Calculated properties

Ti on the Ru sublattice at the Σ7 (321)[1̄11] symmetric tilt GB of CsCl-ordered RuAl (solute swapped for a Ru atom 1.2 Å from the plane of the boundary, one per 1.00 nm² of boundary area) was studied in r²SCAN (remark: not checked against measurements), where its segregation energy relative to a substitutional site in bulk RuAl (negative = favorable segregation) equals -0.56 eV.